Computed values

r2SCAN run on Pt3PdGe4 (Pm, #6), -1% uniaxial strain along [010] finished: density of states within about 0.2 eV of the Fermi level = 0.244 states/eV per atom, energy relative to the unstrained cell = 0.687 meV/atom, uniaxial stress, positive in tension = -1.336 GPa
LDA run on VSnSe4 (P-3m1, #164), -3.6% biaxial strain in the (0001) plane finished: calculated band gap = 0.00 eV
MACE-MPA-0 (machine-learned potential) run on MgScGaO4 (Imma, #74) finished: shear modulus (Hill average) = 71.40 GPa, Young's modulus (Hill average) = 185.7 GPa, Poisson's ratio (Hill average) = 0.300, longitudinal speed of sound in a polycrystal = 7.741 km/s, transverse speed of sound in a polycrystal = 4.135 km/s, elastic Debye temperature = 608.7 K
HSE06 run on ScInAl2N4 (P3m1, #156), -1% biaxial strain in the (10-10) plane finished: calculated band gap = 2.72 eV
PBE run on VSi5C6 (P3m1, #156), no spin finished: density of states within about 0.4 eV of the Fermi level = 0.181 states/eV per atom
PBEsol run on ordered Si3.5Ge1.5C2 (Imm2, #44), -1.5% biaxial strain in the (001) plane finished: longest distance from Ge to its first shell of neighbours = 2.337 Å, strain normal to the (001) plane = 1.208 %
SCAN run on Ir2Pd (I4/mmm, #139), -1.6% biaxial strain in the (001) plane (remark: doubtful) finished: energy relative to the unstrained cell = 12.04 meV/atom
WC run on Pt2Si (P63/mmc), at 20 GPa finished: density of states within about 0.2 eV of the Fermi level = 0.437 states/eV per atom
MACE-MPA-0 (machine-learned potential) run on ZrNiSi2 (P4/mmm, #123) finished: shear modulus (Hill average) = 60.02 GPa, Young's modulus (Hill average) = 160.3 GPa, elastic constant C11 = 200.3 GPa, elastic constant C12 = 143.3 GPa, elastic constant C13 = 129.8 GPa, elastic constant C33 = 261.5 GPa
PBE+D3(BJ) run on TaW2ZrS8 (Pmm2, #25) finished: density = 6.637 g/cm³, mean distance to the nearest neighbour = 2.434 Å, lattice constant a = 3.265 Å, lattice constant b = 12.00 Å, lattice constant c = 5.722 Å, mean distance from the Zr site to its 6 nearest neighbours = 2.528 Å
r2SCAN run on In4N2PSb (Cm, #8) finished: formation energy = 0.11 eV/atom
PBEsol run on Pt2CuAl (P4/mmm, #123) finished: density of states within about 0.2 eV of the Fermi level = 0.187 states/eV per atom, mean Fermi velocity = 6.036 10⁵ m/s
SevenNet-l3i5 (machine-learned potential) run on Pb2ZrHfO6 (Pmm2) finished: lowest optical phonon at the zone centre (negative if imaginary) = -49.08 cm⁻¹
PBEsol run on ordered AlSb0.25As0.75 (P-43m, #215), +0.75% biaxial strain in the (001) plane finished: energy relative to the unstrained cell = 0.834 meV/atom, mean in-plane stress, positive in tension = 0.743 GPa
PBEsol run on WC-type chromium monocarbide finished: lattice constant a = 2.672 Å, lattice constant c = 2.603 Å, density = 6.604 g/cm³, mean distance to the nearest neighbour = 2.018 Å, shortest distance from Cr to its first shell of neighbours = 2.018 Å, longest distance from Cr to its first shell of neighbours = 2.018 Å
r2SCAN+D3(BJ) run on TaWS2Se2 (P3m1, #156) finished: volume = 20.0 Å³/atom
PET-MAD-S 1.6+D3(BJ) (machine-learned potential) run on In3GaTeSe3 (Cm, #8), +1% uniaxial strain along [001] finished: volume = 29.8 Å³/atom
PBEsol run on Sr2HfMnO6 (I4/m, #87) finished: largest spin moment on one atom = 2.631 μB, energy relative to the P4/mmm structure = -72.37 meV/atom
AM05 run on Ge2ZrSnO6 (P4/mmm, #123) (remark: doubtful) finished: hole mass (harmonic mean over directions) = 1.549 m_e
PBEsol run on Li2TaNbO6 (R-3, #148) finished: bulk modulus = 149 GPa
PBEsol run on PdNiSi2 (P21/m, #11), +0.75% biaxial strain in the (001) plane finished: density of states within about 0.2 eV of the Fermi level = 0.300 states/eV per atom, energy relative to the unstrained cell = 1.083 meV/atom, mean in-plane stress, positive in tension = 1.906 GPa
PET-MAD-S 1.6 (machine-learned potential) run on Ge2SiC (Pmm2, #25), -2% uniaxial strain along [010] (remark: doubtful: it relaxed to a cell whose proportions differ from the given one's by over 8%; without LO-TO splitting) finished: highest zone-center phonon frequency = 641 cm-1
LDA run on ZrO2 (P42/nmc) finished: calculated band gap = 3.93 eV; vs observed: band gap 5.8 eV (tetragonal)
PBEsol run on CoCrCl6, freestanding sheet, on the lattice of TiCrCl6 finished: hole mass (harmonic mean over directions) = 2.438 m_e, largest spin moment on one atom = 2.797 μB